formula; space group; functional; largest atomic spin magnetic moment [μB]
MnZnSe2; P3m1; BLYP; 4.298